Simulation summary

Formula	Space group	Functional	Remark	Squared Drude plasma energy [eV²]
rock-salt CNb	Fm-3m, #225	GGA-PBEsol	not checked against measurements	57.5